DFT results

DFT (PBEsol) run on face-centered cubic Ag (remark: doubtful) finished: DOS near E_F (about ±0.4 eV) = 0.265 states/eV per atom
DFT (PBEsol) run on In3NAsSb(11-20) surface [#156], t_film = 8.3 Å finished: E_vac − E_CBM = 4.46 eV
MACE-MPA-0 (machine-learned potential) run on Pt2Si [I4/mmm], neutral Pt-on-Si antisite, 24-atom cell, Si-rich (remark: doubtful) finished: energy of formation = 4.68 eV
DFT (r2SCAN) run on HfTi2N3 [#164], W at the Hf position, 1 out of 4 finished: DOS near E_F (about ±0.4 eV) = 0.394 states/eV per atom